* V4Co5Pd (space group Cm): DFT (PBEsol) average nearest-neighbor distance around Co (CN = 12) 2.522 angstrom, average nearest-neighbor distance around Pd (CN = 12) 2.577 angstrom